an isolated pair of neutral Ne and Re atoms, lowest electronic state found, head-on collision, by centre-of-mass energy; scalar-relativistic Hartree-Fock (remark: not checked against measurements; lacks spin-orbit coupling, which matters here); distance of closest approach r0 at E = 1 eV: 2.287 Å; distance of closest approach r0 at E = 3 eV: 1.880 Å; distance of closest approach r0 at E = 10 eV: 1.533 Å; distance of closest approach r0 at E = 30 eV: 1.251 Å; distance of closest approach r0 at E = 100 eV: 0.957 Å
pair of neutral Tc and Bi atoms in vacuum, lowest-energy electronic solution found, head-on encounter, energy as ECM; scalar-relativistic MP2 (remark: not checked against measurements; lacks spin-orbit coupling, which matters here); distance of closest approach r0 at E = 1 eV: 2.026 Å; distance of closest approach r0 at E = 3 eV: 1.946 Å; distance of closest approach r0 at E = 100 eV: 1.268 Å
pair of neutral Sc and Xe atoms in vacuum, lowest-energy electronic solution found, head-on encounter, energy as ECM; scalar-relativistic ωB97M-V (remark: not checked against measurements); distance of closest approach r0 at E = 1 eV: 2.591 Å; distance of closest approach r0 at E = 3 eV: 2.229 Å; distance of closest approach r0 at E = 10 eV: 1.865 Å; distance of closest approach r0 at E = 30 eV: 1.533 Å; distance of closest approach r0 at E = 100 eV: 1.177 Å; distance of closest approach r0 at E = 300 eV: 0.882 Å
pair of neutral In and Te atoms in vacuum, lowest-energy electronic solution found, head-on encounter, energy as ECM; scalar-relativistic MP2 (remark: not checked against measurements); distance of closest approach r0 at E = 1 eV: 2.012 Å; distance of closest approach r0 at E = 3 eV: 1.923 Å; distance of closest approach r0 at E = 10 eV: 1.745 Å; distance of closest approach r0 at E = 30 eV: 1.517 Å; distance of closest approach r0 at E = 100 eV: 1.240 Å; distance of closest approach r0 at E = 300 eV: 0.996 Å